DFT results

According to BEEF-vdW, Hf₃Pt (Cmcm) has a density of states within about 0.2 eV of the Fermi energy of 1.135 states/eV per atom.

According to mBEEF, Ca₈Pd (Fm-3m) (remark: doubtful) has a density of states within about 0.2 eV of the Fermi energy of 0.782 states/eV per atom.

At the optB88-vdW level, Sn₅Ge₂Si₃ (Imm2) shows a density of states within about 0.2 eV of the Fermi energy of 0.100 states/eV per atom.

According to PBEsol, ZnPd₂In (Fm-3m) has a density of states within about 0.2 eV of the Fermi energy of 0.368 states/eV per atom, a ⟨v_F⟩ of 9.652 10⁵ m/s, a Hill-averaged shear modulus G_H of 22.24 GPa, a VRH Young's modulus of 63.61 GPa, an elastic tensor component C11 of 154.9 GPa and an elastic tensor component C12 of 149.8 GPa.

According to vdW-DF2, uranium nitride chloride (UNCl) (P4/nmm) (remark: doubtful) has a density of states within about 0.2 eV of the Fermi energy of 1.167 states/eV per atom and a spin polarisation in the vicinity of the Fermi level of 100 %.

According to PBEsol, NiAl₄ (I4/m) (under biaxial strain of +1.2% in the (001) plane) has a density of states within about 0.2 eV of the Fermi energy of 0.424 states/eV per atom, a strain energy per atom of 2.200 meV atom⁻¹ and a mean biaxial stress (tension positive) of 1.940 GPa.

According to AM05, layered perovskite Sr2RuO4 (I4/mmm) has a density of states within about 0.2 eV of the Fermi energy of 0.489 states/eV per atom.

According to PBEsol, a sheet of TaS2 has a density of states within about 0.2 eV of the Fermi energy of 0.515 states/eV per atom.

At the WC level, MoWCo₄Ni₂ (Cmmm) (under biaxial strain of +2.4% in the (010) plane) shows a density of states within about 0.2 eV of the Fermi energy of 1.223 states/eV per atom.

At the TASK level, HgLi2AcBi2 (P-3m1) shows a density of states within about 0.2 eV of the Fermi energy of 0.378 states/eV per atom.

At the r2SCAN level, MgPt₂Al (P4/mmm) shows a density of states within about 0.2 eV of the Fermi energy of 0.267 states/eV per atom and a ⟨v_F⟩ of 7.742 10⁵ m/s.

At the revTPSS level, cubic SrVO3 (Pm-3m) (+6.75% shear strain between [110] and [001]) shows a density of states within about 0.2 eV of the Fermi energy of 0.332 states/eV per atom.

At the PBEsol level, IrSb (F-43m) shows a density of states within about 0.2 eV of the Fermi energy of 0.583 states/eV per atom, a ⟨v_F⟩ of 7.388 10⁵ m/s and an E − E(P63/mmc) of 520.0 meV atom⁻¹.

According to r2SCAN+SOC, AgPd₂Zn (P4/mmm) (initial structure: P4/mmm) has a density of states within about 0.2 eV of the Fermi energy of 0.236 states/eV per atom and an E − E(Fm-3m) of -58.96 meV atom⁻¹.

According to r2SCAN, BaSrNiSbO6 (F-43m) (+1% biaxial strain in the (001) plane) has a density of states within about 0.2 eV of the Fermi energy of 0.165 states/eV per atom, a strain energy per atom of 1.946 meV atom⁻¹ and a mean biaxial stress (tension positive) of 2.800 GPa.

At the AM05+SOC level, Cu₅AgNi₂ (I4/mmm) shows a density of states within about 0.2 eV of the Fermi energy of 0.598 states/eV per atom.

At the PBEsol level, HfZrS₃ (C2/m) (uniaxially strained by +1.6% along [100]) shows a density of states within about 0.2 eV of the Fermi energy of 0.438 states/eV per atom, a strain energy per atom of 1.932 meV atom⁻¹ and a tension-positive uniaxial stress of 1.941 GPa.

According to r2SCAN, Mn₃Fe₂Co₂ (R3m) ((0001) in-plane biaxial strain of +1%, no out-of-plane cell relaxation) has a density of states within about 0.2 eV of the Fermi energy of 1.457 states/eV per atom, a strain energy per atom of 4.810 meV atom⁻¹ and a mean biaxial stress (tension positive) of 7.340 GPa.

At the HSE06 level, KHg₄Bi₃ (P4/mmm) ((001) in-plane biaxial strain of -4.5%, no out-of-plane cell relaxation) (remark: doubtful) shows a density of states within about 0.2 eV of the Fermi energy of 0.291 states/eV per atom.

According to PBEsol, SrIr3Zn2 (P6/mmm) has a density of states within about 0.2 eV of the Fermi energy of 1.101 states/eV per atom.

At the LDA level, YScAu2Cd2 (P4/mmm) (+1.5% biaxial strain in the (110) plane) shows a density of states within about 0.2 eV of the Fermi energy of 0.508 states/eV per atom.

At the r2SCAN level, Nb₅W₄Co (P4/mmm) (remark: not the ground state; doubtful) shows a density of states within about 0.2 eV of the Fermi energy of 0.716 states/eV per atom, a Hill-averaged shear modulus G_H of 69.51 GPa, a VRH Young's modulus of 189.8 GPa, an elastic tensor component C11 of 383.0 GPa, an elastic tensor component C12 of 170.2 GPa and an elastic tensor component C13 of 159.4 GPa.

According to SOGGA11, Nb₃Ir₂ (P4/mmm) has a density of states within about 0.2 eV of the Fermi energy of 0.919 states/eV per atom.

According to PBEsol, SrRu2Ga5 (Immm) (+3% shear strain between [010] and [100]) has a density of states within about 0.2 eV of the Fermi energy of 0.498 states/eV per atom, a strain energy per atom of 2.450 meV atom⁻¹ and a stress in shear of 1.424 GPa.